{"formula": "Sr3Cu2Sb4", "sg": "C2/m", "xc": "r2SCAN+rVV10", "absorption cross section per particle volume (C_abs/V) for a small sphere immersed in water, 400 to 700 nm [μm²/μm³]": 16, "absorption cross section per particle volume (C_abs/V) for a small sphere immersed in water, 700 to 1350 nm [μm²/μm³]": 4.3}
{"formula": "HfZr2Co2", "sg": "P4/mbm", "xc": "r²SCAN", "absorption cross section per particle volume (C_abs/V) for a small sphere immersed in water, 400 to 700 nm [μm²/μm³]": 13, "absorption cross section per particle volume (C_abs/V) for a small sphere immersed in water, 700 to 1350 nm [μm²/μm³]": 3.5}
{"formula": "NbCuSi", "sg": "P4/nmm", "xc": "r²SCAN", "absorption cross section per particle volume (C_abs/V) for a small sphere immersed in water, 400 to 700 nm [μm²/μm³]": 11, "absorption cross section per particle volume (C_abs/V) for a small sphere immersed in water, 700 to 1350 nm [μm²/μm³]": 4.5}
{"formula": "ScPd6Ga2", "sg": "C2/m", "xc": "r²SCAN", "absorption cross section per particle volume (C_abs/V) for a small sphere immersed in water, 400 to 700 nm [μm²/μm³]": 18, "absorption cross section per particle volume (C_abs/V) for a small sphere immersed in water, 700 to 1350 nm [μm²/μm³]": 6.0}
{"formula": "YNiRh", "sg": "Imma", "xc": "r²SCAN", "absorption cross section per particle volume (C_abs/V) for a small sphere immersed in water, 400 to 700 nm [μm²/μm³]": 14, "absorption cross section per particle volume (C_abs/V) for a small sphere immersed in water, 700 to 1350 nm [μm²/μm³]": 4.3}
{"formula": "FeRhSi", "sg": "P4/nmm", "xc": "r²SCAN", "absorption cross section per particle volume (C_abs/V) for a small sphere immersed in water, 400 to 700 nm [μm²/μm³]": 12, "absorption cross section per particle volume (C_abs/V) for a small sphere immersed in water, 700 to 1350 nm [μm²/μm³]": 3.3}
{"formula": "GaSn2Bi", "sg": "P4/mmm", "xc": "r2SCAN+rVV10", "absorption cross section per particle volume (C_abs/V) for a small sphere immersed in water, 400 to 700 nm [μm²/μm³]": 6.3, "absorption cross section per particle volume (C_abs/V) for a small sphere immersed in water, 700 to 1350 nm [μm²/μm³]": 1.4}
{"formula": "ScNiGa2", "sg": "Cmcm", "xc": "r²SCAN", "absorption cross section per particle volume (C_abs/V) for a small sphere immersed in water, 400 to 700 nm [μm²/μm³]": 16, "absorption cross section per particle volume (C_abs/V) for a small sphere immersed in water, 700 to 1350 nm [μm²/μm³]": 5.2}
{"formula": "Ho5Rh3", "sg": "P63/mcm", "xc": "r²SCAN", "absorption cross section per particle volume (C_abs/V) for a small sphere immersed in water, 400 to 700 nm [μm²/μm³]": 15, "absorption cross section per particle volume (C_abs/V) for a small sphere immersed in water, 700 to 1350 nm [μm²/μm³]": 4.8}
{"formula": "Sc2WB6", "sg": "P6/mmm", "xc": "r²SCAN", "absorption cross section per particle volume (C_abs/V) for a small sphere immersed in water, 400 to 700 nm [μm²/μm³]": 15, "absorption cross section per particle volume (C_abs/V) for a small sphere immersed in water, 700 to 1350 nm [μm²/μm³]": 4.9}
{"formula": "Hf2Ir3Al9", "sg": "Cmcm", "xc": "r²SCAN", "absorption cross section per particle volume (C_abs/V) for a small sphere immersed in water, 400 to 700 nm [μm²/μm³]": 9.4, "absorption cross section per particle volume (C_abs/V) for a small sphere immersed in water, 700 to 1350 nm [μm²/μm³]": 2.6}
{"formula": "BaGeP", "sg": "P21/m", "xc": "r2SCAN+rVV10", "absorption cross section per particle volume (C_abs/V) for a small sphere immersed in water, 400 to 700 nm [μm²/μm³]": 13, "absorption cross section per particle volume (C_abs/V) for a small sphere immersed in water, 700 to 1350 nm [μm²/μm³]": 8.5}
{"formula": "Y3Mg3RhPd2", "sg": "P-62m", "xc": "r²SCAN", "absorption cross section per particle volume (C_abs/V) for a small sphere immersed in water, 400 to 700 nm [μm²/μm³]": 23, "absorption cross section per particle volume (C_abs/V) for a small sphere immersed in water, 700 to 1350 nm [μm²/μm³]": 5.2}
{"formula": "Y8Si3Te3Se", "sg": "R-3m", "xc": "r2SCAN+rVV10", "absorption cross section per particle volume (C_abs/V) for a small sphere immersed in water, 400 to 700 nm [μm²/μm³]": 17, "absorption cross section per particle volume (C_abs/V) for a small sphere immersed in water, 700 to 1350 nm [μm²/μm³]": 7.4}
{"formula": "Sc2CoAg", "sg": "P4/mmm", "xc": "r²SCAN", "absorption cross section per particle volume (C_abs/V) for a small sphere immersed in water, 400 to 700 nm [μm²/μm³]": 19, "absorption cross section per particle volume (C_abs/V) for a small sphere immersed in water, 700 to 1350 nm [μm²/μm³]": 8.6}
{"formula": "Ti2Rh9Pd", "sg": "P4/mmm", "xc": "r²SCAN", "absorption cross section per particle volume (C_abs/V) for a small sphere immersed in water, 400 to 700 nm [μm²/μm³]": 7.9, "absorption cross section per particle volume (C_abs/V) for a small sphere immersed in water, 700 to 1350 nm [μm²/μm³]": 2.5}
{"formula": "CrB-type YGe", "sg": "Cmcm", "xc": "r²SCAN", "absorption cross section per particle volume (C_abs/V) for a small sphere immersed in water, 400 to 700 nm [μm²/μm³]": 12, "absorption cross section per particle volume (C_abs/V) for a small sphere immersed in water, 700 to 1350 nm [μm²/μm³]": 7.7}
{"formula": "Sc4In", "sg": "I4/mmm", "xc": "r²SCAN", "absorption cross section per particle volume (C_abs/V) for a small sphere immersed in water, 400 to 700 nm [μm²/μm³]": 19, "absorption cross section per particle volume (C_abs/V) for a small sphere immersed in water, 700 to 1350 nm [μm²/μm³]": 7.1}
{"formula": "Ba2MgAu3Sn4", "sg": "P-4m2", "xc": "r²SCAN", "absorption cross section per particle volume (C_abs/V) for a small sphere immersed in water, 400 to 700 nm [μm²/μm³]": 18, "absorption cross section per particle volume (C_abs/V) for a small sphere immersed in water, 700 to 1350 nm [μm²/μm³]": 8.4}
{"formula": "Ba2Zn4InSn3", "sg": "P-4m2", "xc": "r²SCAN", "absorption cross section per particle volume (C_abs/V) for a small sphere immersed in water, 400 to 700 nm [μm²/μm³]": 11, "absorption cross section per particle volume (C_abs/V) for a small sphere immersed in water, 700 to 1350 nm [μm²/μm³]": 6.5}
{"formula": "Sc3FeCo2", "sg": "P4/mmm", "xc": "r²SCAN", "absorption cross section per particle volume (C_abs/V) for a small sphere immersed in water, 400 to 700 nm [μm²/μm³]": 14, "absorption cross section per particle volume (C_abs/V) for a small sphere immersed in water, 700 to 1350 nm [μm²/μm³]": 7.7}
{"formula": "Pd4Pt", "sg": "R-3m", "xc": "r²SCAN", "absorption cross section per particle volume (C_abs/V) for a small sphere immersed in water, 400 to 700 nm [μm²/μm³]": 13, "absorption cross section per particle volume (C_abs/V) for a small sphere immersed in water, 700 to 1350 nm [μm²/μm³]": 2.5}
{"formula": "MnNi2", "sg": "I41/amd", "xc": "r²SCAN", "absorption cross section per particle volume (C_abs/V) for a small sphere immersed in water, 400 to 700 nm [μm²/μm³]": 13, "absorption cross section per particle volume (C_abs/V) for a small sphere immersed in water, 700 to 1350 nm [μm²/μm³]": 5.2}
{"formula": "Sn3Ge2Te6", "sg": "R-3m", "xc": "r2SCAN+rVV10", "absorption cross section per particle volume (C_abs/V) for a small sphere immersed in water, 400 to 700 nm [μm²/μm³]": 8.5, "absorption cross section per particle volume (C_abs/V) for a small sphere immersed in water, 700 to 1350 nm [μm²/μm³]": 3.1}
{"formula": "Mg2Pt8As", "sg": "P4/mmm", "xc": "r²SCAN", "absorption cross section per particle volume (C_abs/V) for a small sphere immersed in water, 400 to 700 nm [μm²/μm³]": 12, "absorption cross section per particle volume (C_abs/V) for a small sphere immersed in water, 700 to 1350 nm [μm²/μm³]": 3.3}
{"formula": "NbTe2", "sg": "Fmm2", "xc": "r2SCAN+rVV10", "absorption cross section per particle volume (C_abs/V) for a small sphere immersed in water, 400 to 700 nm [μm²/μm³]": 7.1, "absorption cross section per particle volume (C_abs/V) for a small sphere immersed in water, 700 to 1350 nm [μm²/μm³]": 3.4}
{"formula": "Zr3Cu4Zn2", "sg": "P-3m1", "xc": "r²SCAN", "absorption cross section per particle volume (C_abs/V) for a small sphere immersed in water, 400 to 700 nm [μm²/μm³]": 16, "absorption cross section per particle volume (C_abs/V) for a small sphere immersed in water, 700 to 1350 nm [μm²/μm³]": 5.0}
{"formula": "DyNiGa4", "sg": "Cmcm", "xc": "r²SCAN", "absorption cross section per particle volume (C_abs/V) for a small sphere immersed in water, 400 to 700 nm [μm²/μm³]": 12, "absorption cross section per particle volume (C_abs/V) for a small sphere immersed in water, 700 to 1350 nm [μm²/μm³]": 4.0}
{"formula": "Sc6As2SeS3", "sg": "C2/m", "xc": "r²SCAN", "absorption cross section per particle volume (C_abs/V) for a small sphere immersed in water, 400 to 700 nm [μm²/μm³]": 17, "absorption cross section per particle volume (C_abs/V) for a small sphere immersed in water, 700 to 1350 nm [μm²/μm³]": 20}
{"formula": "Ba2Pd5In4", "sg": "Fmmm", "xc": "r²SCAN", "absorption cross section per particle volume (C_abs/V) for a small sphere immersed in water, 400 to 700 nm [μm²/μm³]": 26, "absorption cross section per particle volume (C_abs/V) for a small sphere immersed in water, 700 to 1350 nm [μm²/μm³]": 5.9}
{"formula": "InSnSe", "sg": "P-3m1", "xc": "r2SCAN+rVV10", "absorption cross section per particle volume (C_abs/V) for a small sphere immersed in water, 400 to 700 nm [μm²/μm³]": 7.0, "absorption cross section per particle volume (C_abs/V) for a small sphere immersed in water, 700 to 1350 nm [μm²/μm³]": 1.2}
{"formula": "Th6TcIn2", "sg": "P-62m", "xc": "r²SCAN", "absorption cross section per particle volume (C_abs/V) for a small sphere immersed in water, 400 to 700 nm [μm²/μm³]": 12, "absorption cross section per particle volume (C_abs/V) for a small sphere immersed in water, 700 to 1350 nm [μm²/μm³]": 3.1}